DFT results

Bi$_{2}$ScBa$_{2}$ (space group Ibam); r2SCAN+rVV10; elastic constant C$_{11}$ 41.3 GPa; elastic constant C$_{12}$ 25.0 GPa; elastic constant C$_{13}$ 23.0 GPa; elastic constant C$_{22}$ 53.6 GPa; elastic constant C$_{23}$ 15.8 GPa; elastic constant C$_{33}$ 68.8 GPa
AlInMnSe$_{4}$ (space group I$\bar{4}$); r2SCAN+rVV10 shifted to the HSE06 gap; computed excess of the optical onset over the energy gap 0.09 eV; photon energy at which the direct absorption coefficient reaches 10 μm⁻¹ 3.31 eV; linear absorption coefficient (direct transitions, 589 nm) 0.00 per μm; ideal PCE at 0.5 μm absorber thickness (direct transitions only) 9.5 %
Bi$_{2}$SnSr$_{2}$ (space group Immm); r2SCAN+rVV10; bulk elastic modulus 40 GPa
BaRu2Ga3 (space group Cmcm); r²SCAN; net spin moment 0.00 Bohr magnetons per atom
Ti2Se3 (space group C2/c); r²SCAN; number of 3d electrons per titanium atom in filled states 2.8; centroid of the occupied Ti 3d PDOS (E$_{F}$ = 0) -2.74 eV; number of 4p electrons per selenium atom in filled states 4.6; centroid of the occupied Se 4p PDOS (E$_{F}$ = 0) -3.83 eV
Co4BP3 (space group Pm); r²SCAN; unscreened intraband plasma energy 3.56 eV; minimum unscreened plasma energy over polarizations 2.61 eV; energy of the lowest plasmon mode 22.92 eV; solar absorptance of an opaque sample 52 %; T$_{lum}$ (film thickness 10 nm) 21 %; energy width ΔE of the hyperbolic window 0.15 eV
V(PO$_{4}$)F (vanadium fluorophosphate) (space group P$\bar{1}$); r2SCAN+U shifted to the HSE06 gap; photon energy at which the direct absorption coefficient reaches 1 μm⁻¹ 2.95 eV; computed excess of the optical onset over the energy gap 0.11 eV; photon energy at which the direct absorption coefficient reaches 10 μm⁻¹ 3.13 eV; linear absorption coefficient (direct transitions, 589 nm) 0.00 per μm; ideal PCE at 0.5 μm absorber thickness (direct transitions only) 5.1 %
BeNa$_{4}$P$_{2}$ (space group R$\bar{3}$m); r²SCAN; number of 3p electrons per phosphorus atom in filled states 4.5; occupied P 3p band centre relative to the VBM -1.35 eV
AlFe$_{2}$O$_{4}$ (space group P4$_{1}$22); r2SCAN+U shifted to the HSE06 gap; refractive index for 589 nm light polarised normal to the c axis 2.12; RI at 589 nm (along c) 2.13
Ag$_{6}$YCa (space group C2/m); r²SCAN; V$_{zz}$(Ca) 0.90 ×10²¹ V/m²; η$_{Q}$(Ca) 0.70; unsigned quadrupole coupling constant (QCC) of Ca 0.885 MHz; highest Ca NQR frequency 0.180 MHz; V$_{zz}$(Y) 2.57 ×10²¹ V/m²; η$_{Q}$(Y) 0.60
norsethite barium magnesium carbonate (space group R$\bar{3}$m); r²SCAN; electron mass m* in the basal (ab) plane 1.1 m0; electron mass parallel to the c-axis 0.68 m0
Ga$_{2}$PtLi$_{2}$ (space group R$\bar{3}$m); r²SCAN; ρ × λ (worst axis) 16.8 ×10⁻¹⁶ Ω m²
Ac$_{4}$LaS$_{5}$ (space group I4/m); r2SCAN+rVV10; average volume per atom 27.5 Å³ per atom
Rb$_{4}$GeO$_{4}$ (space group P2$_{1}$/c); r2SCAN shifted to the HSE06 gap; RI (long-wavelength limit) 1.65; ε$_{∞}$ 2.74; refractive index at 589 nm 1.68; Δn (long-wavelength limit) 0.008; 589 nm birefringence 0.009; Abbe number (ν$_{d}$) 40
Rb4BiPu3Se8 (space group R-3m); r2SCAN+rVV10; magnitude of the Pu spin magnetic moment with spin-orbit coupling 4.67 Bohr magnetons; spin contribution to the total magnetic moment with SOC 14.56 μB per formula unit
InLaBa$_{3}$O$_{6}$ (space group R$\bar{3}$c); r²SCAN; electron mass m* in the basal (ab) plane 0.97 m0; electron mass parallel to the c-axis 0.55 m0